Task: estimate the r²SCAN result for HfMnCo2 (Fm-3m).
Answer: interband ε2 (3 eV) 21 and interband ε2 (5 eV) 18

Task: estimate the r²SCAN result for BaOs2P2 (I4/mmm).
Answer: interband ε2 (0.5 eV) 0.47, interband ε2 (0.75 eV) 4.9, interband ε2 (1 eV) 17, interband ε2 (1.25 eV) 18, interband ε2 (1.5 eV) 18 and interband ε2 (2 eV) 12